PBEsol (partly with r²SCAN force constants) + T-matrix and Boltzmann transport run on wurtzite AlN (P6_3mc), As_{N} center, 1 × 10²⁰ cm⁻³ defects in the +1 charge state, 1 unpaired electron each, at 300 K in the relaxation time approximation, excluding scattering by free carriers (remark: the same calculation in r2SCAN missed its lab check on dopants that give free carriers; the defect's scattering is probably a little low; leaves out scattering by the defect's spin or reorientation; from a small supercell, whose images affect the defect strongly; sensitive to a small gap between the defect's levels) finished: upper cutoff frequency for 50% of the cumulative phonon thermal conductivity = 6.1 THz, phonon MFP Λ at κ_cum/κ_L = 50% = 55 nm
RPBE//r²SCAN+rVV10 run on H-covered GaN(0001)-(2×2) surface with N adatoms, reaction CH3(g) + H* → CH4(g) (abstraction by a radical) at a surface N adatom, periodic surface cell, 1.05 nm² (remark: not checked against measurements) finished: reaction energy with both reactants and products at infinite separation = 0.00 eV, product-complex energy relative to the separated reactants (products adsorbed, not yet desorbed) = 0.03 eV, energy needed to release the adsorbed product into the gas phase = -0.03 eV
r²SCAN ΔSCF on r²SCAN+rVV10 geometries run on pristine p(2×2)-reconstructed Si(100) with buckled dimers, O atom (in Cl2OW; bonded to W, and to Si of the surface) of reacted WOCl4 (split into Cl2OW (on Si) and 2 × Cl (on Si)), surface coverage 0.85 nm⁻² (remark: not checked against measurements; other products may be lower; less sure, as electrons probably drifted into a level that the hole pulls down) finished: O 1s XPS chemical shift referenced to the O atom bonded to W in the free WOCl4 molecule = -2.19 eV, core-hole screening part of the O 1s CLS relative to O bonded to W in an isolated WOCl4 molecule = -1.71 eV
optB88-vdW//rev-vdW-DF2 run on the reaction SiH(CH3)3* → SiH(CH3)2* + CH3* on Mo(110) (remark: the same calculation in rev-vdW-DF2 missed its lab check; it probably has a faster way to split) finished: intrinsic activation energy of the surface step, from the adsorbed reactant = 0.88 eV, transition-state energy relative to the gas-phase reactant = 0.39 eV